Computed values

C-type CrP3O9 was studied in r²SCAN+U, where its saturation magnetic polarisation J_s equals 0.23 T.
Within r2SCAN meta-GGA, Mn12Sr2As7 (space group P-6) is found to have a saturation magnetic polarisation J_s of 0.025 T and a spin polarization of the density of states at the Fermi level of 8 %.
Na2NiSe2O8 (space group P-1) was studied in r²SCAN+U, where its saturation magnetic polarisation J_s equals 0.13 T.
AgMnLaSi2 (space group I-4m2) was studied in r2SCAN meta-GGA, where its saturation magnetic polarisation J_s equals 0.49 T and its spin polarization of the density of states at the Fermi level equals -39 %.